Simulation summary

Calculations on ScCu2AlO4 [P-3m1] with DFT (LDA) yield an incompressibility of 174 GPa.
Calculations on Ga6P5As [P3m1] with HSE06@PBE yield a theoretical minimum vertical band gap of 1.677 eV.
In the lab, RbCl (Fm-3m) shows a static permittivity of 4.92 (NaCl type). Calculations on rock-salt rubidium chloride [Fm-3m] with DFT (PBE) yield a static εr of 5.7.
Calculations on AsAlN2 [P3m1] with optB88-vdW (remark: doubtful: the cell is unstable against strain in DFT) yield a C11 of 242.8 GPa, a C12 of 109.4 GPa, a C13 of 20.91 GPa, a C33 of 52.01 GPa and a C44 of -30.00 GPa.
Calculations on CoNiGeSi [Pmc21] (-1.5% uniaxial strain along [100]) with rev-vdW-DF2 yield a DOS within ~0.2 eV of EF of 0.348 states/eV per atom.
With vdW-DF-cx, we obtain for GeSi2O6 [C2] (ε_biax = -1.5% in the (100) plane) a theoretical minimum vertical band gap of 4.466 eV.
Calculations on Co3PtGe2Si2 [Pm] with DFT (PBEsol) yield a formation energy per atom of -0.50 eV per atom.
With rev-vdW-DF2, we obtain for TaNb4CN4 [Amm2] (at 8 GPa) a volume per atom of 10.8 Å3/atom.